First-principles data

WSc2N4 (Fd-3m, no. 227) by r2SCAN -> E_form -1.41 eV atom⁻¹
NdTlTe2 (R-3m, no. 166), temperature: 300 by r2SCAN+rVV10 -> lattice thermal conductivity κL in the c direction at 300 K from the phonon BTE with the r2SCAN functional 1.15 W/(m·K)
BiLa3Te2 (P-3m1, no. 164), (01-13) slab by r2SCAN+rVV10 -> surface formation energy 0.72 J/m2
half-Heusler ZrCoSb (F-43m) by r2SCAN -> magnetic moment per atom 0.00 μB/atom
Cd3Mg4Dy (R-3m, no. 166) by r2SCAN -> theoretical density 5.45 g/cm³, energy above the lowest-energy combination of other phases 91 meV per atom, DOS at EF 0.51 per eV per atom
delafossite PdCoO2 by r2SCAN, with independent particles -> thin-film extinction coefficient (k) at λ = 193 nm 1.54, thin-film refractive index (n) at λ = 193 nm 1.67, thickness needed to block 193 nm light to OD 3 70 nm
ScSI (Pmmn, no. 59) by r2SCAN+rVV10 -> bulk modulus 25 GPa
MoNbO4 (I4_1md, no. 109) by r2SCANh -> cell volume per atom 11.8 Å^3/atom
GeS2 (P4_2/nmc, no. 137) by r2SCAN+rVV10 -> theoretical density 3.42 g/cm³, energy above the lowest-energy combination of other phases 26 meV per atom, cohesive energy Ec 3.78 eV atom⁻¹; vs measured: GeS2 (phase not stated): density = 2.942 g/cm³, cohesive energy = 3.63 eV per atom (heats of formation)
MoB2 (R-3m, no. 166) by optB86b-vdW -> E_form -0.35 eV atom⁻¹; vs measured: MoB2 (phase not stated): formation enthalpy = -23 kcal/mol (298 K)
Tc5Si3 (P6_3/mcm, no. 193), spin-orbit: if heavy by r2SCAN -> logarithmic moment ω_log of the Eliashberg spectral function at the r2SCAN level, after any spin-orbit correction 22.2 meV, defect-free London length λL calculated with r2SCAN, including the spin-orbit correction if any 68 nm, ξ0 (clean limit, r2SCAN + any SOC correction) 248 nm, relative width of the superconducting gap distribution on the Fermi surface in r2SCAN, with any spin-orbit coupling correction 73 %, r2SCAN λ⟨ω²⟩ with spin-orbit correction where applied 302 meV²
PtBa4P2 (I-42d, no. 122), temperature: 300 by r2SCAN+rVV10 -> lattice thermal conductivity along the most conductive direction at 300 K (BTE, r2SCAN) 1.25 W/(m·K), lattice contribution to the thermal conductivity at 300 K (directional average, single isotope per element, r2SCAN + BTE) 1.17 W/(m·K), 4-phonon to total scattering rate ratio for heat-carrying modes (phonon BTE, r2SCAN, 300 K) 9.6 %, phonon mean free path at 50% cumulative lattice thermal conductivity at 300 K (BTE, r2SCAN) 22.6 nm, BTE-calculated LTC along the a axis at 300 K using r2SCAN 1.12 W/(m·K), b-axis κl at T = 300 K obtained by solving the BTE with the r²SCAN functional 1.12 W/(m·K)
PdNi5S4 (C2, no. 5), spin-orbit: if heavy by r2SCAN -> r2SCAN square-wire resistivity ρ (w = 8 nm, T = 300 K, any SOC correction included) 59.2 micro-ohm cm
GeSbTe3 (P-31m, no. 162) by HSE06 -> computed minimum direct band gap 0.88 eV, theoretical density 5.49 g/cm³, energy above the lowest-energy combination of other phases -13 meV per atom
CrInS3 (R-3, no. 148) by r2SCAN -> theoretical density 4.46 g/cm³, energy above the lowest-energy combination of other phases 31 meV per atom, cohesive energy Ec 3.81 eV atom⁻¹
Ba2AsF (R-3m, no. 166) by r2SCAN -> theoretical density 5.09 g/cm³, energy above the lowest-energy combination of other phases 138 meV per atom, cohesive energy Ec 4.22 eV atom⁻¹